Computed values

With DFT-r2SCAN, we obtain for ZrVAg2Ga4 (P4mm) (remark: doubtful: the cells may be in different spin or electronic states, so their differences needn't come from the stated change) a density of states within about 0.4 eV of the Fermi level of 0.546 states/eV per atom.

Calculations on SrNiSi2 (P21/m) with SOGGA11 yield a density of states within about 0.4 eV of the Fermi level of 0.454 states/eV per atom.

Calculations on a neutral native cobalt interstitial in Zr₆CoAs₂ (P31m, no. 157) (27-atom simulation cell) with DFT-HSE06 yield a density of states within about 0.4 eV of the Fermi level of 0.561 states/eV per atom.

Calculations on TiAuAl2 (P4/mmm) with DFT (LDA) yield a density of states within about 0.4 eV of the Fermi level of 0.485 states/eV per atom.

Calculations on iron on the cobalt site in SrCo₂Al₉ (P6/mmm, no. 191) (1 in every 4 substituted) with BEEF-vdW yield a density of states within about 0.4 eV of the Fermi level of 0.271 states/eV per atom.

Calculations on Bi substituting for W in delta-WN (P-6m2) (1 in 18) with DFT-r2SCAN yield a density of states within about 0.4 eV of the Fermi level of 0.375 states/eV per atom.

Calculations on a neutral Mo-on-Hf antisite (site 3 of 3) in Hf3MoC2Si2 (P3m1) (32-atom cell) with SOGGA yield a density of states within about 0.4 eV of the Fermi level of 0.354 states/eV per atom.

With DFT-PBEsol, we obtain for MnCrAl₂B₂ (C2/m, no. 12) a density of states within about 0.4 eV of the Fermi level of 0.545 states/eV per atom and an energy of mixing from MnAlB and CrAlB in the Cmmm structure of 0.810 meV/atom.

With DFT-PBEsol, we obtain for Zr₄MoIr₃ (I4/mmm, no. 139) a density of states within about 0.4 eV of the Fermi level of 0.494 states/eV per atom.

With optB88-vdW, we obtain for indium on the aluminum site in YCuAl (P31m, no. 157) (1 in every 9 substituted) a density of states within about 0.4 eV of the Fermi level of 0.588 states/eV per atom.

Calculations on a neutral native yttrium interstitial in Y₈As₃Te₄Se (R-3m, no. 166) (32-atom simulation cell) with DFT-HSE06 yield a density of states within about 0.4 eV of the Fermi level of 0.389 states/eV per atom.

Calculations on HfZr₂AlN (Cmcm, no. 63) with DFT-HSE06 yield a density of states within about 0.4 eV of the Fermi level of 0.394 states/eV per atom and an energy of mixing from Hf3AlN and Zr3AlN in the Cmcm structure of 0.205 meV/atom.